DFT results

formula & space group & system & method & remark & E_f [eV per atom] \\
\hline
FeRu2Sn3 & Imma & - & r2SCAN meta-GGA & doubtful: it includes the strain energy of another functional's geometry & -0.10 \\
SrTeO4 & P2/c, no. 13 & - & MACE-MPA-0 (machine-learned potential) & - & -1.93 \\
CoRh2Hf3 & P4/mmm, no. 123 & - & HSE06 hybrid DFT & doubtful: it includes the strain energy of another functional's geometry & -0.65 \\
Cu3BiY2O6 & C2/m, no. 12 & - & SevenNet-0+D3(BJ) (machine-learned potential) & - & -1.90 \\
V6Pb2O & P-3m1 & - & SCAN & doubtful: it includes the strain energy of another functional's geometry & -0.38 \\
Cu3Ag4Pt & Pmmm, no. 47 & - & r2SCAN+SOC & doubtful: it includes the strain energy of another functional's geometry & 0.08 \\
Ga4In2TeS3Se2 & Cm, no. 8 & - & optB88-vdW & doubtful: it includes the strain energy of another functional's geometry & -0.59 \\
PtIrMg4Si2 & P-6m2, no. 187 & - & HSE06 hybrid DFT & doubtful: it includes the strain energy of another functional's geometry & -0.71 \\
Al4CuCo2Ru & I4/mmm, no. 139 & - & r2SCAN meta-GGA & - & -0.53 \\
Ga3Mg & Pm-3m, no. 221 & - & HSE06 hybrid DFT & doubtful: it includes the strain energy of another functional's geometry & -0.06 \\
PtAg4 & I4/m & - & r2SCAN meta-GGA & - & -0.02 \\
CuYSrSe3 & Cmcm, no. 63 & - & PET-OMAD-S (machine-learned potential) & - & -1.58 \\
FeNbSe2 & P21/c, no. 14 & 2D slab, 1-layer & HSE06+D3(BJ) & doubtful: it includes the strain energy of another functional's geometry & -0.48 \\
SrMg5Se5S & Cm & - & HSE06 hybrid DFT & - & -1.52 \\
Bi3ScO6 & R-3 & - & SevenNet-0 (machine-learned potential) & - & -1.81 \\
Ni3Si4 & C2/m & - & MS-PBEl & doubtful: it includes the strain energy of another functional's geometry & -0.36 \\
Ag2YBa & P4/mmm, no. 123 & - & DFT-LDA & doubtful: it includes the strain energy of another functional's geometry & -0.25 \\
Cd2SePo & I-42d, no. 122 & - & GGA-PBEsol & - & -0.36 \\
TiVSi4 & F222, no. 22 & - & SevenNet-l3i5 (machine-learned potential) & - & -0.53 \\
Mg2LaZn4 & I4/mmm & - & optB88-vdW & - & -0.24 \\
Ca5S4Se & C2/m, no. 12 & - & GGA-PBEsol & - & -2.17 \\
W5Nb2Ta2 & Immm, no. 71 & - & PET-OMat-S (machine-learned potential) & - & -0.05 \\
TaWMoSi6 & I4mm & - & rev-vdW-DF2 & doubtful: it includes the strain energy of another functional's geometry & -0.32 \\
In2Al5GaTe3SeS4 & Cm & - & r2SCAN+D3(BJ) & - & -0.66 \\
Sc4RbCs3S8 & R3m, no. 160 & - & r2SCAN meta-GGA & - & -1.99 \\
Sn4TiS7Se3 & P3m1, no. 156 & - & r2SCAN+D3(BJ) & - & -0.70 \\
PdIrGe2 & Pmn21, no. 31 & - & HSE06 hybrid DFT & doubtful: it includes the strain energy of another functional's geometry & -0.55 \\
TiZr5BSb2 & Amm2, no. 38 & - & GGA-PBEsol & - & -0.66 \\
Sc6As4SeS & C2, no. 5 & - & vdW-DF-cx & doubtful: it includes the strain energy of another functional's geometry & -1.69 \\
BiMnCa2O6 & C2/m, no. 12 & - & r2SCAN meta-GGA & not the ground state & -2.23 \\
IrKS2 & R3m, no. 160 & - & r2SCAN meta-GGA & - & -0.89 \\
CrPO5 & P4/n, no. 85 & - & r2SCAN meta-GGA & doubtful: it includes the strain energy of another functional's geometry & -2.07 \\